Task: estimate the SevenNet-l3i5 (machine-learned potential) result for CsAgAu₂Se₂ (space group No. 12) (C2/m site ordering, fraction of unlike pairs = 33%).
Answer: formation energy -0.49 eV per atom

Task: estimate the vdW-DF-cx result for brannerite-type ZnV2O6 (space group C2/m) (+2% uniaxial strain along [001], other dimensions held) (remark: doubtful).
Answer: mean electron effective mass 1.68 electron masses

Task: estimate the rSCAN result for Hf₃CoNi₂Si₃ (space group No. 156) (remark: doubtful).
Answer: density of states within about 0.2 eV of the Fermi level 0.534 states/eV per atom

Task: estimate the DFT-PBEsol result for Ga₈N₃As₄Sb (space group No. 156).
Answer: formation energy -0.04 eV per atom

Q: What does MGGAC give for calcite-type AlBO₃?
A: The onset of strong absorption (10 per μm) is 8.608 eV, the reflectance at 589 nm is 6.549 %, the refractive index at 589 nm is 1.688, the extinction coefficient at 589 nm is 0.000, the refractive index at 193 nm is 1.834 and the extinction coefficient at 193 nm is 0.000.

Q: What does DFT-PBEsol give for Mg₂CdHgSe₄ (space group No. 121) (remark: without LO-TO splitting)?
A: The highest zone-center phonon frequency is 276 cm⁻¹.

Task: estimate the DFT-PBEsol result for Ag2HfS2Se (space group C2/m).
Answer: volume 21.7 Å³ per atom

Q: What does DFT-r2SCAN give for BaSr₂Ti₃O₉ (space group No. 164) ([11-20] axis strained by +2.4%, remaining dimensions unchanged)?
A: The energy relative to the unstrained cell is 6.923 meV/atom and the uniaxial stress, positive in tension is 7.807 GPa.

Task: estimate the PET-OMat-S (machine-learned potential) result for Ta₃TiMn₈W₄ (space group No. 221).
Answer: volume 13.7 Å³ per atom

Task: estimate the SG4 result for RbAlBiH (space group P3m1) (remark: without LO-TO splitting).
Answer: highest zone-center phonon frequency 1565 cm⁻¹

Task: estimate the DFT-r2SCAN result for NiRuCu₃ (space group No. 44).
Answer: longest distance from Cu to its first shell of neighbours 2.645 Å

Q: What does EAM (force field) give for Ni₄Pt₄Cu (space group No. 139) ((110) plane strained biaxially by -1.5%)?
A: The energy relative to the unstrained cell is 2.831 meV/atom and the mean in-plane stress, positive in tension is -2.500 GPa.